orthorhombic MgPd$_4$P$_2$ (space group Cmmm, orthorhombic) / r²SCAN / colour CIELAB (L*) 76 / colour CIELAB (a*) 5 / colour CIELAB (b*) 2 / colour CIELAB (C*) 5
orthorhombic MgRu$_2$Ge (space group Cmcm, orthorhombic) / r²SCAN / unscreened plasma energy of free electrons 4.73 eV / least unscreened plasma energy over polarisations 2.80 eV / lowest plasmon 21.17 eV / plasmonic quality −ε1/ε2 at 633 nm 0.16 / sunlight absorbed by an opaque piece 39 % / daylight through a 10 nm film 25 %
tetragonal AgGe$_2$Te$_4$ (space group P$\bar{4}$2m, tetragonal) / r2SCAN+rVV10 / resistivity times mean free path along worst axis 31.6 ×10⁻¹⁶ Ω m²
Sr2GaAl (space group P21/m) / r²SCAN / resistivity times mean free path along worst axis 37.1 ×10⁻¹⁶ Ω m²
Mo12PtGe3 (space group Pmmm) / r²SCAN / colour CIELAB (L*) 83 / colour CIELAB (a*) 1 / colour CIELAB (b*) 1 / colour CIELAB (C*) 1
cubic ScCu$_4$Al (space group F$\bar{4}$3m, cubic) / r²SCAN / elastic constant (C11) 204 GPa / elastic constant (C12) 101 GPa / elastic constant (C44) 79.8 GPa
C8H6O5Pb (space group P21/c) / HSE / calculated band gap 4.16 eV
orthorhombic ZnSc$_2$S$_4$ (space group Pnma, orthorhombic) / r²SCAN / mean electron mass 1.40 m_e
orthorhombic Co$_2$O$_3$F (space group Cmcm, orthorhombic) / r2SCAN+U / states at the Fermi level 0.020 per eV per atom
orthorhombic Ti$_2$VSbN (space group Cmcm, orthorhombic) / r²SCAN / field gradient Vzz (N) -0.39 ×10²¹ V/m² / field gradient's asymmetry (N) 0.71 / quadrupole coupling size (N) 0.191 MHz / highest NQR line (N) 0.177 MHz
orthorhombic ErMnSn$_2$ (space group Pbam, orthorhombic) / r²SCAN / states at the Fermi level 0.56 per eV per atom
Y4HfCo5 (space group P4/mmm) / r²SCAN / states at Fermi level with spin-orbit coupling 0.41 per eV per atom / cohesive energy with spin-orbit coupling 4.70 eV/atom
Ti6IrPd (space group I4/mmm) / r²SCAN / mean Bader basin volume (Ti) 13.7 Å³ / mean Bader basin volume (Ir) 24.4 Å³ / mean Bader basin volume (Pd) 20.2 Å³
ZrTi3V8 (space group Cm) / r²SCAN / energy of formation 0.08 eV/atom
Fe2GeP (space group P21/c) / r²SCAN / shear modulus 98.5 GPa / Young's modulus 241 GPa / Poisson ratio 0.22 / density 7.17 g/cm³ / hydrostatic bulk modulus 144 GPa / universal anisotropy index 0.21
Ba3ZrTa4O15 (space group P4/mbm) / r²SCAN / hole mass (along c) 0.21 m_e
tetragonal Mg$_2$ZrPd$_3$ (space group P4/mmm, tetragonal) / r²SCAN / nearest neighbours (Mg–Pd) 2.73 Å / nearest neighbours (Zr–Pd) 2.90 Å
monoclinic RuAgSb$_6$ (space group C2/m, monoclinic), 121Sb Mössbauer effect / r2SCAN+rVV10 / mean isomer shift against InSb -1.08 mm/s
orthorhombic V$_{12}$CoSn$_3$ (space group Pmmm, orthorhombic) / r²SCAN / mean Bader basin volume (V) 12.6 Å³ / mean Bader basin volume (Co) 16.4 Å³ / mean Bader basin volume (Sn) 22.1 Å³
trigonal EuRuTeO$_6$ (space group P$\bar{3}$1c, trigonal) / r²SCAN / volume 13.5 Å³/atom
hexagonal Ti$_6$RhAs$_2$ (space group P$\bar{6}$2m, hexagonal) / r²SCAN / nearest neighbours (Ti–Rh) 2.49 Å / nearest neighbours (Ti–As) 2.65 Å
monoclinic Tl$_2$PbTcBr$_8$ (space group P2/m, monoclinic) / r2SCAN+rVV10 / electron density of states mass 7.3 m_e / effective density of conduction states at 300 K 4.9e+20 per cm³ / distance to the next conduction band of its spin 0.02 eV / hole mass 1.2 m_e / hole density of states mass 1.5 m_e / effective density of valence states at 300 K 4.5e+19 per cm³
Ti5Fe3 (space group P4/mmm) / r²SCAN / interband ε2 (3 eV) 26 / interband ε2 (5 eV) 11
monoclinic NiGeAs$_4$ (space group P2$_1$/c, monoclinic) / r²SCAN / absorption of a small sphere in water (400 to 700 nm) 9.3 μm²/μm³ / absorption of a small sphere in water (700 to 1350 nm) 3.4 μm²/μm³
KTlNpCl6 (space group P-31c) / r2SCAN+rVV10 shifted to the HSE06 gap / refractive index at 589 nm (across c) 1.79 / refractive index at 589 nm (along c) 1.76
monoclinic Ti$_4$Ni$_2$In$_5$ (space group P2/m, monoclinic) / r²SCAN (remark: metallic, and in good metals electrons carry most of the heat) / bulk over shear modulus 1.65 / longitudinal sound speed 5.02 km/s / transverse sound speed 2.91 km/s / mean sound speed 3.22 km/s / Debye temperature 366 K / minimum lattice thermal conductivity 0.88 W/(m K)
tetragonal TiFeCo$_2$ (space group P4/mmm, tetragonal) / r²SCAN / resistivity times mean free path along worst axis 13.0 ×10⁻¹⁶ Ω m² / spin polarisation of current 48 %
tetragonal TaMoPt$_2$ (space group P4/mmm, tetragonal) / r²SCAN / nearest neighbours (Pt–Pt) 2.76 Å / nearest neighbours (Ta–Mo) 2.76 Å
monoclinic Sr$_2$GaSi (space group P2$_1$/m, monoclinic) / r²SCAN / colour CIELAB (L*) 71 / colour CIELAB (a*) 5 / colour CIELAB (b*) -1 / colour CIELAB (C*) 5
tetragonal Li$_3$BN$_2$ (space group I4$_1$/amd, tetragonal) / HSE / calculated band gap 4.51 eV
trigonal CaYIn (space group P3m1, trigonal) / r²SCAN / width of hyperbolic range 0.00 eV / mean interband ε2 from 800 to 2500 nm 33
monoclinic AcBeBrF$_4$ (space group C2/m, monoclinic) / r²SCAN / hole mass (along c) 0.46 m_e